{"compound": "monoclinic NaCr5S8", "space_group": "Cm", "method": "HSE06", "computed lowest direct bandgap [eV]": 2.28}
{"compound": "triclinic C22H12F8N6NiO2", "space_group": "P-1", "method": "HSE06", "computed lowest direct bandgap [eV]": 2.88, "computed fundamental gap including spin–orbit effects [eV]": 2.85}
{"compound": "monoclinic RaIn2O4", "space_group": "P21/m", "method": "HSE06", "computed lowest direct bandgap [eV]": 3.50, "computed fundamental gap including spin–orbit effects [eV]": 3.34, "computed minimum direct band gap with spin-orbit coupling [eV]": 3.50}
{"compound": "Cs2AmS3", "space_group": "C2/m", "method": "HSE06", "computed lowest direct bandgap [eV]": 0.56}
{"compound": "monoclinic SrFe2(PO4)2·2H2O", "space_group": "C2/m", "method": "HSE06", "computed lowest direct bandgap [eV]": 4.13}
{"compound": "monoclinic Na2Tl2P2S6", "space_group": "C2/m", "method": "HSE06", "computed lowest direct bandgap [eV]": 2.92, "computed fundamental gap including spin–orbit effects [eV]": 2.33, "computed minimum direct band gap with spin-orbit coupling [eV]": 2.76}
{"compound": "monoclinic EuAsO2Cl", "space_group": "P21/m", "method": "HSE06", "computed lowest direct bandgap [eV]": 2.43}
{"compound": "olivine-type Mg2SiS4", "method": "HSE06", "computed lowest direct bandgap [eV]": 4.03, "computed fundamental gap including spin–orbit effects [eV]": 4.02}
{"compound": "Ca(SCN)2·2H2O", "space_group": "Pnma", "method": "HSE06", "computed lowest direct bandgap [eV]": 5.20, "computed fundamental gap including spin–orbit effects [eV]": 5.20}
{"compound": "orthorhombic CsNaPtP2", "space_group": "Cmcm", "method": "r2SCAN+rVV10", "computed lowest direct bandgap [eV]": 0.74, "computed fundamental gap including spin–orbit effects [eV]": 0.53}
{"compound": "triclinic Ce2Te4O11Cl2", "space_group": "P-1", "method": "HSE06", "computed lowest direct bandgap [eV]": 2.82, "computed fundamental gap including spin–orbit effects [eV]": 2.66, "computed minimum direct band gap with spin-orbit coupling [eV]": 2.68}
{"compound": "LaCr(AsO4)2", "space_group": "P-3m1", "method": "HSE06", "computed lowest direct bandgap [eV]": 4.82}
{"compound": "Ba5Pu2O12", "space_group": "P-1", "method": "r2SCAN", "computed lowest direct bandgap [eV]": 2.25, "computed fundamental gap including spin–orbit effects [eV]": 1.70}
{"compound": "monoclinic Li3Mg2RuO6", "space_group": "C2/m", "method": "HSE06", "computed lowest direct bandgap [eV]": 2.92}
{"compound": "monoclinic C10H10K2O8S2", "space_group": "P21/c", "method": "HSE06", "computed lowest direct bandgap [eV]": 3.63, "computed fundamental gap including spin–orbit effects [eV]": 3.63}
{"compound": "LaNdAl2O6", "space_group": "Imm2", "method": "HSE06", "remark": "4f levels left out", "computed lowest direct bandgap [eV]": 5.25}